Simulation summary

Calculations on the reaction Ge2H5* → GeH2* + GeH3* (decomposition of an adsorbed fragment; the group's GeH3 moves to a surface Si atom that is two bonds from its site, and its Ge atom bonds to a surface Si atom that is bonded to its site) at the two atoms of one dimer (Si-Ge2H5 and Si-H) on otherwise clean Si0.5Ge0.5(001)-2×1, strained to the lattice of Si (−2.0%) (2.36 nm² cell) with r2SCAN+rVV10 (remark: one random arrangement of the alloy; the saddle covers only part of the step) yield a zero-point correction to the activation barrier of -0.09 eV.

With DFT (r2SCAN), we obtain for InP (indium phosphide) in F-43m (compressive loading in the [111] direction, uniaxial stress state) a strain energy (at 0.8% compressive strain) of 0.6 meV/atom, a strain energy (at 2% compressive strain) of 3.6 meV/atom, a strain energy (at 4% compressive strain) of 14.5 meV/atom, a strain energy (at 6% compressive strain) of 32.8 meV/atom, a strain energy (at 8% compressive strain) of 58.4 meV/atom and a strain energy (at 10% compressive strain) of 91.1 meV/atom.

With vdW-DF2, we obtain for AlCl3 adsorbed on Ru(0001) precovered with 1 ML H in fcc hollows (not dissociated, surface concentration 0.99E14 cm-2) (remark: not checked against measurements; counts from the monomer, though the vapour can be largely dimers) an adsorption energy (negative if bound) of -0.42 eV.

With DFT-PBEsol, we obtain for 6-atom Co nanocluster on adsorbate-free beta-Si3N4(0001) (lowest-energy geometry found, no chemical reaction with the support) (remark: the same calculation in r2SCAN+rVV10 missed its lab check; an atom lies within the surface; the surface is metastable, as it has a lower form) an energy to detach one atom as an isolated adatom of 0.15 eV.

Calculations on an O atom (bonded to 3 In and 1 Ga; 3.85 Å from the defect) at an O vacancy holding two H (charge 0; as two H on metals; the missing O was bonded to 2 In and 2 Zn; nearest metals Zn at 1.9 Å, In at 2.2 Å, Zn at 2.5 Å, In at 2.5 Å and Zn at 3.0 Å) in a-In–Ga–Zn–O with cation ratio In:Ga:Zn = 3:1:1 with DFT (r2SCAN) (remark: such values missed their lab check; a learned potential made the glass) yield a quadrupole coupling C_Q of ¹⁷O of 3.35 MHz and a field-gradient asymmetry η of 0.09.

With hybrid DFT (HSE06), we obtain for C_O in MgO (magnesium oxide) in Fm-3m (charge 0, spin 1, about D3d symmetry, nucleus: C with 6 Mg at 2.18 Å, part of the defect and with the most spin) an isotropic ¹³C hyperfine coupling a of 9.12 MHz, an axial ¹³C hyperfine coupling b (A∥ = a + 2b) of -33.7 MHz, a net spin on the atom (in its Voronoi cell) of 1.444 electrons, a net s spin on the atom (in its PAW sphere) of 0.029 electrons and a net p spin on the atom (in its PAW sphere) of 0.743 electrons.

With r2SCAN+rVV10, we obtain for a free-standing (100) film of 8 cation layers cut from anatase (I41/amd) TiO2 (at -2% biaxial strain, bare) (remark: not checked against measurements; the k-mesh can miss a band edge) an ionisation energy (mean of both faces) of 7.38 eV, an electron affinity (mean of both faces) of 4.76 eV and a calculated band gap (counting any surface states) of 2.61 eV.

With r2SCAN+rVV10//rev-vdW-DF2, we obtain for Al(N(CH3)2)(C2H5)2 adsorbed on Al-terminated Al3Ta(110) (remark: the same calculation in rev-vdW-DF2 missed its lab check on binding energies; some starts fell apart, so it may be short-lived) a harmonic free energy of adsorption at 10 Pa (200 °C) of -0.76 eV, a harmonic free energy of adsorption at 10 Pa (300 °C) of -0.44 eV and a harmonic free energy of adsorption at 10 Pa (400 °C) of -0.12 eV.

Calculations on a surface O atom (bonded to Si, and to Si of the adsorbate; level with the adsorbate-free surface's top heavy atom) beside the adsorbed product of the step O-H* + SiMe3(NC4H8) → O-SiMe2(NC4H8)* + CH4 on α-cristobalite SiO2(101) with 4.9 Q³ silanols/nm² (adsorbate coverage of 0.61 per nm²) with PBEsol ΔSCF on r2SCAN+rVV10 geometries (remark: its lab check passed, but had no case like this; the product may have lower forms) yield a core-level O 1s binding energy (from the vacuum level of the adsorbate-free surface, calibrated to one measured line) of 537.65 eV and a core-level O 1s binding-energy shift (relative to the substrate's own line) of -0.29 eV.

With hybrid DFT (HSE06), we obtain for vacant O site in amorphous Ga–Zn oxide (Ga:Zn = 1:5) (7 sites averaged, 1 Ga and 2 Zn around the O site) (remark: a learned potential made the glass; not checked against measurements) a lowest single-hop barrier (charge +2, the vacancy moves) of 0.74 eV.

Calculations on a surface Ir atom (bonded to 9 Ir, and to Br of the adsorbate; 0.1 Å above the adsorbate-free surface's top heavy atom; one of 5 alike) beside reacted SiBr4 (split into Br2Si (on Ir) and 2 × Br (on Ir)) on bare Ir(111) slab (adsorbate coverage of 0.98 per nm²) with r2SCAN ΔSCF on r2SCAN+rVV10 geometries (remark: its lab check passed, but had no case like this; other products may be lower) yield a core-level Ir 4f7/2 binding energy (from the Fermi level, calibrated to one measured line) of 60.48 eV, a core-level Ir 4f7/2 binding-energy shift (relative to the substrate's own line) of -0.33 eV, an initial-state part of the Ir 4f7/2 shift (relative to the substrate's own line) of -0.34 eV and a final-state (screening) part of the Ir 4f7/2 shift (relative to the substrate's own line) of 0.01 eV.

With r2SCAN+rVV10//rev-vdW-DF2, we obtain for the reaction Co(iPr-amd)* → Co(CH3CH(CH3)NC(CH2)NCH(CH3)CH3)* + H* on Si-terminated CoSi2(111) (iPr-amd: N,N'-diisopropylacetamidinate) (remark: this method puts whole depositions too far uphill) a reaction energy (each species adsorbed separately) of 0.34 eV.